{"formula": "process SbI(g) + e⁻ → Sb⁺(g) + I(g) + 2e⁻", "xc": "r2SCAN-D4//ωB97X-D3(BJ)", "remark": "not checked against measurements; an atom's spin-orbit lowering may be too small", "thermochemical threshold at 0 K [eV]": 11.06}
{"formula": "clean tungsten (110) surface", "case": "MoCl5 adsorbed on a full inhibitor layer of butyl(dimethylamino)dimethylsilane (bound by SiMe2(nBu)(NMe2) → SiC8H20N* + ½ H2; 2.0 per nm²), less one molecule per cell,, surface cell area 1.48 nm²", "xc": "transition-state theory on rev-vdW-DF2//r2SCAN+rVV10", "remark": "not checked against measurements; its electronic state is in doubt; with estimated vibrations", "Arrhenius activation energy of molecular desorption at 400 °C [eV]": 6.12, "log10 of the rate coefficient for molecular desorption in s⁻¹ at 250 °C": -40.3, "log10 of the rate coefficient for molecular desorption in s⁻¹ at 400 °C": -27.1, "log10 of the rate coefficient for molecular desorption in s⁻¹ at 550 °C": -18.8}